| Formula | Symmetry | Case | experiment | Method | Remark | Result |
|---|---|---|---|---|---|---|
| potassium yttrium sulfide (KYS2) | R-3m | on the lattice of KBiS2 | - | LDA | - | C33 67.14 GPa; C44 24.99 GPa; νH 0.206; longitudinal acoustic velocity (polycrystalline average) 4.978 km s⁻¹; aggregate shear-wave velocity VS 3.028 km s⁻¹; θD from elastic constants 336.8 K |
| Fe2CoNiB2 | Fmm2 | +0.75% biaxial strain in the (001) plane | - | PET-OMat-S (machine-learned potential) | - | strain energy per atom 1.242 meV per atom; average of the two in-plane principal stresses (tension taken as positive) 2.987 GPa |
| hafnium titanate | Pmmn | at 20 GPa | - | PBE | - | average electron effective mass 0.93 m0 |
| barium magnesium hafnium arsenide (Ba3Mg2Hf3As10) | Amm2 | - | - | PET-OMat-S (machine-learned potential) | without LO-TO splitting | highest optical phonon frequency at Γ 284 cm^-1 |
| InN | F-43m | -4.5% biaxial strain in the (001) plane, other dimensions held | unstrained InN (zincblende, F-43m): band gap 0.61 eV (direct) | HSEsol | - | theoretical Eg 0.6 eV |
| AlBP2 | P-4m2 | - | - | PBE | - | V/N 16 Å^3/atom |
| Fe-Mn compound Fe13Mn3 | P4/mmm | - | - | PET-OMat-S (machine-learned potential) | without LO-TO splitting | highest optical phonon frequency at Γ 319 cm^-1 |
| Ni2SeTe | - | freestanding sheet, +2.4% uniaxial strain along a shortest lattice vector, other dimensions held | - | PET-OMAD-S (machine-learned potential) | - | strain energy per atom 1.894 meV per atom; uniaxial stress as force per unit width (positive for tension) 0.920 N/m |